DFT results

Crystal; Symmetry; Case; Method; Remark; Result
Pt2CuAl; P4/mmm; Ga substituting for Cu, 1 in 8; PET-OMat-S (machine-learned potential); -; substitution energy E_sub -0.5 eV
CuCo₃Ni₂S₈; #160; -; PBEsol; -; electronic density of states near the Fermi level (within about 0.4 eV) 0.486 states/eV per atom
Ag₄CuS₂(0001); #166; t_film = 7.1 Å; PET-MAD-S 1.6 (machine-learned potential); -; surface energy per unit area 0.2 J m⁻²
Zr₂NiZn₃; #194; -; PET-OMat-S (machine-learned potential); -; heat of formation -0.3 eV atom⁻¹
La₆PdIn₂; #189; -; N12; -; electronic density of states near the Fermi level (within about 0.4 eV) 1.524 states/eV per atom
Au₂Ag₁₂In₅; #12; -; PBEsol; -; electronic density of states near the Fermi level (within about 0.4 eV) 0.270 states/eV per atom
Mg₄Rh₂SnGe(112̄0); #187; t_film = 4.4 Å; r2SCAN; -; workfunction 3.9 eV
HfZrTi₂As₂(100); #107; t_film = 7.5 Å; r2SCAN; -; surface energy per unit area 2.0 J m⁻²
SnGeSi14; F-43m; neutral Sn-on-Si antisite (next to 3 Si and 1 Sn), 32-atom cell; PBEsol; -; calculated electronic gap between occupied and empty levels 0.000 eV
BaPt₄Si₄(100); #87; t_film = 12.7 Å; r2SCAN; -; surface energy per unit area 1.3 J m⁻²
CrSnO2; R-3m; neutral O vacancy, 28-atom cell, from the pure elements; HSE06; doubtful: it includes the strain energy of another functional's geometry; E_form 4.6 eV
CsBeBr3; Cmc21; Te substituting for Br (next to 2 Be), 1 in 18; GAM; doubtful: it includes the strain energy of another functional's geometry; substitution energy E_sub 2.4 eV
Fe₈Si(101); #139; t_film = 9.3 Å; r2SCAN; -; "electronic density of states near the Fermi level (within about 0.2 eV) 0.623 states/eV per atom; near-EF spin polarization -46.54 %; largest single-site spin moment (m_max) 2.948 μB"
Pd₇Ni₅(100); #12; t_film = 5.4 Å; r2SCAN; -; workfunction 4.8 eV
PdNi₂(101̄1); #164; t_film = 8.8 Å; MEAM (force field); -; surface energy per unit area 1.7 J m⁻²
CoPt2Ni; Pmm2; -; HSEsol; doubtful: the cells may be in different spin or electronic states, so their differences needn't come from the stated change; "electronic density of states near the Fermi level (within about 0.2 eV) 0.390 states/eV per atom; near-EF spin polarization -39.92 %; largest single-site spin moment (m_max) 2.377 μB"
Hf₄Se₅Te₃; #6; -; r2SCAN+D3(BJ); -; mean atomic volume 28 Å³ per atom
TaCr₂; #227; Au_Ta, 1 in every 8 substituted; r2SCAN+rVV10; -; substitution energy E_sub 1.2 eV
Rh₃Co₇; #38; -; PBEsol; -; mean atomic volume 12 Å³ per atom
Ba₂LaTaO₆; #148; Au_Ta, 1 in every 4 substituted; r2SCAN; -; substitution energy E_sub 11.1 eV
ScHfAu₄(010); #12; t_film = 5.3 Å; HSE12s; doubtful: it includes the strain energy of another functional's geometry; surface energy per unit area 1.9 J m⁻²
chalcopyrite CdSnP₂; -; -; PET-MAD-S 1.6 (machine-learned potential); -; mean atomic volume 26 Å³ per atom
MgHfZn; -; thin film exposing the (100) face, approximately 8 Å thick, with Ca on the outermost Mg sites; HSE06; -; workfunction 3.3 eV
D03 Fe₃Ga; -; Ge_Ga, 1 in every 8 substituted; LDA; -; "electronic density of states near the Fermi level (within about 0.4 eV) 1.035 states/eV per atom; near-EF spin polarization -27.04 %; cell spin magnetic moment 47.13 μB; largest single-site spin moment (m_max) 2.380 μB"